Simulation summary

PBE predicts that monoclinic ordered Ga0.5Al0.5Sb (space group Cm, #8) has an E_f of -0.17 eV per atom.
PBE predicts that layered LiMoO2 (space group R-3m) (remark: doubtful: it includes the strain energy of another functional's geometry) has an E_f of -1.86 eV per atom.
PBE gives monoclinic NbS5Se3W3 (space group Cm, #8) (remark: doubtful: it includes the strain energy of another functional's geometry) an E_f of -0.78 eV per atom.
PW91 gives monoclinic Ni3Sb2Sn2 (space group C2/m, #12) an E_f of -0.09 eV per atom.